Computed values

Task: estimate the DFT-PBE result for Ga2 P1 Sb1 (P3m1).
Answer: lowest zone-centre optic mode frequency (negative when imaginary) 49.05 cm^-1

Task: estimate the DFT-PBEsol result for SnCN2H5Br3 (Amm2) (constrained to the SnCN2H5I3 lattice).
Answer: computed band gap 1.70 eV